Simulation summary

Task: estimate the r2SCAN+rVV10 result for the reaction O-H* + O-SiH2(NEt2)* → (O)2SiH2* + HNEt2 (later ligand exchange; following O-H* + SiH2(NEt2)2 → O-SiH2(NEt2)* + HNEt2; the grafted Si is bonded to one O of the surface) on a-SiO<sub>2</sub> surface, OH coverage 4.1 nm⁻² (1.45 nm² supercell) (remark: may be largely strain; one patch of a glass that a learned potential made).
Answer: Si–O distance for the bond formed in the reaction, in the product 1.64 Å